Calculations on cubic Cr₄MnCuS₈ (space group F4̄3m) with r2SCAN meta-GGA yield an average net Bader charge per Cu atom of 0.63 e, an average net Bader charge per Mn atom of 1.27 e, an average net Bader charge per Cr atom of 1.40 e and an average net Bader charge per S atom of -0.94 e.

Calculations on orthorhombic PtPdCo (space group Cmcm) with r2SCAN meta-GGA yield a ρλ product along the least favorable axis of 16.6 ×10⁻¹⁶ Ω m² and a spin polarization of the current of 37 %.